Simulation summary

revPBE run on ordered Zr0.5Ti0.5N in Pmmn, (100) surface plane, slab thickness = 7.7 Å finished: work function = 2.70 eV
PBE+D3(BJ) run on TiPBr in Pmmn, point defect Sn_Ti, 1 in every 8 substituted (remark: doubtful) finished: lattice parameter c = 7.705 Å, change in cell volume per atom = 4.601 %